Calculated properties

low-density amorphous InGaZnO4 (5.24 g/cm³), 12 non-hydroxyl O atoms (those within 4 Å of the defect) at interstitial H (charge +1; as a hydroxyl; nearest metals In at 2.8 Å, Zn at 2.9 Å, In at 3.0 Å, Zn at 3.0 Å and In at 3.1 Å)
functional: r2SCAN
remark: not checked against measurements; a learned potential made the glass; includes a lasting rearrangement of the glass; without the cell's charged background, about 0.2 eV higher per unit of positive charge
mean initial-state O 1s binding-energy shift (relative to the same atoms without the defect): 0.00 eV

amorphous Y2O3 film on amorphous SiO2, model's 5 O atoms bonded to three Y and one Si in the amorphous SiO2 in a stack
functional: PBEsol on HSE06 geometries
remark: atoms' shifts narrowly missed their lab check; one small model of the interface; includes this model's interface dipole
mean initial-state O 1s binding-energy shift (relative to the mean line inside the amorphous Y2O3): 0.94 eV
lowest initial-state O 1s binding-energy shift (relative to the mean line inside the amorphous Y2O3): 0.59 eV
highest initial-state O 1s binding-energy shift (relative to the mean line inside the amorphous Y2O3): 1.18 eV

amorphous In-Ga-Zn-O (In:Ga:Zn = 3:1:1), 10 O atoms (those within 4 Å of the defect) at an O vacancy (charge +2; the missing O was bonded to 1 In and 3 Zn; nearest metals Zn at 2.2 Å, Zn at 2.6 Å, In at 2.7 Å, Zn at 2.7 Å and Zn at 3.3 Å)
functional: r2SCAN
remark: not checked against measurements; a learned potential made the glass; without the cell's charged background, about 0.2 eV higher per unit of positive charge
mean initial-state O 1s binding-energy shift (relative to the same atoms without the defect): 0.15 eV

amorphous oxide of In and Zn in the atomic ratio 1:5, 14 O atoms (those within 4 Å of the defect) at an O vacancy holding two H (charge 0; as two H on metals; the missing O was bonded to 3 In; nearest metals In at 2.0 Å, In at 2.3 Å, In at 2.8 Å, Zn at 3.5 Å and Zn at 3.6 Å)
functional: r2SCAN
remark: not checked against measurements; a learned potential made the glass
mean initial-state O 1s binding-energy shift (relative to the same atoms without the defect): 0.02 eV

amorphous In-Ga-Zn-O (In:Ga:Zn = 2:3:1), 13 O atoms (those within 4 Å of the defect) at an O vacancy holding one H (charge +1; as H on metal; the missing O was bonded to 1 In and 2 Ga; nearest metals Ga at 1.8 Å, In at 2.2 Å, Ga at 2.9 Å, Ga at 3.4 Å and Ga at 3.6 Å)
functional: r2SCAN
remark: not checked against measurements; a learned potential made the glass; includes a lasting rearrangement of the glass; without the cell's charged background, about 0.2 eV higher per unit of positive charge
mean initial-state O 1s binding-energy shift (relative to the same atoms without the defect): -0.11 eV

amorphous In-Ga-Zn oxide (In:Ga:Zn = 3:1:2), 17 non-hydroxyl O atoms (those within 4 Å of the defect) at an O vacancy holding two H (charge +2; as one H on metal and a hydroxyl; the missing O was bonded to 4 In; nearest metals In at 2.0 Å, In at 2.2 Å, In at 2.3 Å, In at 2.5 Å and Ga at 3.5 Å)
functional: r2SCAN
remark: not checked against measurements; a learned potential made the glass; includes a lasting rearrangement of the glass; without the cell's charged background, about 0.2 eV higher per unit of positive charge
mean initial-state O 1s binding-energy shift (relative to the same atoms without the defect): 0.14 eV

amorphous Al2O3 film on amorphous In3GaZn2O8, model's 2 O atoms bonded to three Al and one Zn in the amorphous Al2O3 in a stack
functional: PBEsol on HSE06 geometries
remark: atoms' shifts narrowly missed their lab check; one small model of the interface; includes this model's interface dipole
mean initial-state O 1s binding-energy shift (relative to the mean line inside the amorphous In3GaZn2O8): -0.34 eV
lowest initial-state O 1s binding-energy shift (relative to the mean line inside the amorphous In3GaZn2O8): -0.34 eV
highest initial-state O 1s binding-energy shift (relative to the mean line inside the amorphous In3GaZn2O8): -0.33 eV

amorphous oxide of Ga and Zn in the atomic ratio 1:1, 11 O atoms (those within 4 Å of the defect) at an O vacancy (charge +2; the missing O was bonded to 1 Ga and 3 Zn; nearest metals Zn at 2.0 Å, Zn at 2.3 Å, Zn at 2.5 Å, Ga at 3.2 Å and Ga at 3.2 Å)
functional: r2SCAN
remark: not checked against measurements; a learned potential made the glass; includes a lasting rearrangement of the glass; without the cell's charged background, about 0.2 eV higher per unit of positive charge
mean initial-state O 1s binding-energy shift (relative to the same atoms without the defect): 0.57 eV

amorphous In-Ga-Zn-O (In:Ga:Zn = 2:2:1), 98 O atoms, melt-quench model no. 8, without defects
functional: r2SCAN
remark: not checked against measurements; a learned potential made the glass
mean initial-state O 1s binding-energy shift (of the 10 bonded to 1 In, 1 Ga and 1 Zn, relative to the mean of all): -0.17 eV
mean initial-state O 1s binding-energy shift (of the 4 bonded to 1 In, 1 Ga and 2 Zn, relative to the mean of all): 0.22 eV

amorphous In-Ga-Zn-O (In:Ga:Zn = 5:1:3), 13 O atoms (those within 4 Å of the defect) at an O vacancy (charge 0; the missing O was bonded to 3 In and 1 Zn; nearest metals In at 1.7 Å, In at 1.8 Å, In at 2.7 Å, Zn at 2.7 Å and In at 3.6 Å)
functional: r2SCAN
remark: not checked against measurements; a learned potential made the glass
mean initial-state O 1s binding-energy shift (relative to the same atoms without the defect): -0.04 eV

amorphous In-Ga-Zn-O (In:Ga:Zn = 1:3:2), 12 O atoms (those within 4 Å of the defect) at interstitial H (charge -1; as H on metal; nearest metals In at 1.8 Å, Zn at 2.0 Å, In at 2.8 Å, Ga at 2.9 Å and Zn at 3.2 Å)
functional: r2SCAN
remark: not checked against measurements; a learned potential made the glass; usually not the lowest form at this charge; without the cell's charged background, about 0.2 eV higher per unit of positive charge
mean initial-state O 1s binding-energy shift (relative to the same atoms without the defect): -0.10 eV

amorphous oxide of In and Ga in the atomic ratio 1:1, 12 O atoms (those within 4 Å of the defect) at an O vacancy holding one H (charge +1; as H on metal; the missing O was bonded to 2 In and 1 Ga; nearest metals Ga at 1.7 Å, In at 2.1 Å, In at 2.8 Å, Ga at 3.1 Å and Ga at 3.2 Å)
functional: r2SCAN
remark: not checked against measurements; a learned potential made the glass; without the cell's charged background, about 0.2 eV higher per unit of positive charge
mean initial-state O 1s binding-energy shift (relative to the same atoms without the defect): 0.11 eV

amorphous In-Ga-Zn oxide (In:Ga:Zn = 1:1:2), 13 O atoms (those within 4 Å of the defect) at an O vacancy (charge +2; the missing O was bonded to 2 In and 2 Zn; nearest metals Zn at 2.0 Å, In at 2.4 Å, In at 2.4 Å, Zn at 3.0 Å and Ga at 3.4 Å)
functional: r2SCAN
remark: not checked against measurements; a learned potential made the glass; includes a lasting rearrangement of the glass; without the cell's charged background, about 0.2 eV higher per unit of positive charge
mean initial-state O 1s binding-energy shift (relative to the same atoms without the defect): 0.23 eV

amorphous oxide of In and Ga in the atomic ratio 2:1, 12 O atoms (those within 4 Å of the defect) at an O vacancy holding one H (charge -1; as H on metal; the missing O was bonded to 2 In and 1 Ga; nearest metals In at 1.8 Å, In at 2.2 Å, Ga at 2.9 Å, Ga at 3.2 Å and Ga at 3.2 Å)
functional: r2SCAN
remark: not checked against measurements; a learned potential made the glass; it may ionize in a larger cell; metals trap two of the electrons, and in HSE06 such forms are almost never as stable as charge +1; without the cell's charged background, about 0.2 eV higher per unit of positive charge
mean initial-state O 1s binding-energy shift (relative to the same atoms without the defect): 0.06 eV

amorphous oxide of Ga and Zn in the atomic ratio 5:1, 12 O atoms (those within 4 Å of the defect) at an O vacancy (charge +2; the missing O was bonded to 1 Ga and 2 Zn; nearest metals Ga at 2.3 Å, Zn at 2.9 Å, Ga at 2.9 Å, Zn at 2.9 Å and Ga at 3.3 Å)
functional: r2SCAN
remark: not checked against measurements; a learned potential made the glass; without the cell's charged background, about 0.2 eV higher per unit of positive charge
mean initial-state O 1s binding-energy shift (relative to the same atoms without the defect): 0.20 eV

amorphous oxide of In and Ga in the atomic ratio 3:1, 11 non-hydroxyl O atoms (those within 4 Å of the defect) at interstitial H (charge -1; as a hydroxyl; nearest metals In at 2.6 Å, In at 2.6 Å, In at 2.6 Å, In at 2.8 Å and In at 3.1 Å)
functional: r2SCAN
remark: not checked against measurements; a learned potential made the glass; it may ionize in a larger cell; metals trap two of the electrons, and in HSE06 such forms are almost never as stable as charge +1; includes a lasting rearrangement of the glass; without the cell's charged background, about 0.2 eV higher per unit of positive charge
mean initial-state O 1s binding-energy shift (relative to the same atoms without the defect): -0.29 eV

amorphous oxide of In and Zn in the atomic ratio 1:3, 12 O atoms (those within 4 Å of the defect) at an O vacancy (charge 0; the missing O was bonded to 1 In and 3 Zn; nearest metals Zn at 1.6 Å, Zn at 1.8 Å, In at 1.9 Å, Zn at 3.1 Å and Zn at 3.2 Å)
functional: r2SCAN
remark: not checked against measurements; a learned potential made the glass; it may ionize in a larger cell
mean initial-state O 1s binding-energy shift (relative to the same atoms without the defect): -0.02 eV

amorphous In-Ga-Zn-O (In:Ga:Zn = 2:1:3), 10 O atoms (those within 4 Å of the defect) at an O vacancy (charge 0; the missing O was bonded to 2 In, 1 Ga and 1 Zn; nearest metals In at 1.9 Å, In at 2.2 Å, Ga at 2.4 Å, Zn at 3.0 Å and Zn at 3.4 Å)
functional: r2SCAN
remark: not checked against measurements; a learned potential made the glass; includes a lasting rearrangement of the glass
mean initial-state O 1s binding-energy shift (relative to the same atoms without the defect): 0.06 eV

amorphous In-Ga-Zn-O (In:Ga:Zn = 2:1:2), 12 O atoms (those within 4 Å of the defect) at an O vacancy (charge 0; the missing O was bonded to 3 In and 1 Ga; nearest metals Ga at 1.6 Å, In at 1.9 Å, In at 2.4 Å, In at 2.4 Å and Ga at 3.5 Å)
functional: r2SCAN
remark: not checked against measurements; a learned potential made the glass
mean initial-state O 1s binding-energy shift (relative to the same atoms without the defect): 0.09 eV

amorphous oxide of Ga and Zn in the atomic ratio 2:1, 11 O atoms (those within 4 Å of the defect) at an O vacancy holding one H (charge +1; as H on metal; the missing O was bonded to 2 Ga and 2 Zn; nearest metals Ga at 1.8 Å, Zn at 2.1 Å, Ga at 2.4 Å, Zn at 2.6 Å and Ga at 3.4 Å)
functional: r2SCAN
remark: not checked against measurements; a learned potential made the glass; without the cell's charged background, about 0.2 eV higher per unit of positive charge
mean initial-state O 1s binding-energy shift (relative to the same atoms without the defect): 0.07 eV

HfO2 on InP(001) (In-term.), model's 43 O atoms bonded to three Hf in the amorphous HfO2 in a stack
functional: PBEsol on HSE06 geometries
remark: atoms' shifts narrowly missed their lab check; one small model of the interface
mean initial-state O 1s binding-energy shift (relative to the mean line inside the amorphous HfO2): -0.07 eV
lowest initial-state O 1s binding-energy shift (relative to the mean line inside the amorphous HfO2): -0.46 eV
highest initial-state O 1s binding-energy shift (relative to the mean line inside the amorphous HfO2): 0.41 eV

amorphous Ga2O3, 13 non-hydroxyl O atoms (those within 4 Å of the defect) at interstitial H (charge +1; as a hydroxyl; nearest metals Ga at 2.5 Å, Ga at 2.6 Å, Ga at 2.6 Å, Ga at 3.2 Å and Ga at 3.3 Å)
functional: r2SCAN
remark: not checked against measurements; a learned potential made the glass; without the cell's charged background, about 0.2 eV higher per unit of positive charge
mean initial-state O 1s binding-energy shift (relative to the same atoms without the defect): 0.05 eV

amorphous In-Ga-Zn oxide (In:Ga:Zn = 5:1:6), 18 non-hydroxyl O atoms (those within 4 Å of the defect) at an O vacancy holding two H (charge +2; as one H on metal and a hydroxyl; the missing O was bonded to 1 In and 3 Zn; nearest metals Zn at 1.8 Å, In at 2.0 Å, Zn at 2.4 Å, Zn at 2.4 Å and In at 3.6 Å)
functional: r2SCAN
remark: not checked against measurements; a learned potential made the glass; includes a lasting rearrangement of the glass; without the cell's charged background, about 0.2 eV higher per unit of positive charge
mean initial-state O 1s binding-energy shift (relative to the same atoms without the defect): 0.11 eV

amorphous In-Ga-Zn oxide (In:Ga:Zn = 1:2:1), 10 O atoms (those within 4 Å of the defect) at an O vacancy (charge 0; the missing O was bonded to 3 In; nearest metals In at 1.8 Å, In at 2.0 Å, In at 2.6 Å, Ga at 3.4 Å and Ga at 4.0 Å)
functional: r2SCAN
remark: not checked against measurements; a learned potential made the glass; includes a lasting rearrangement of the glass
mean initial-state O 1s binding-energy shift (relative to the same atoms without the defect): -0.05 eV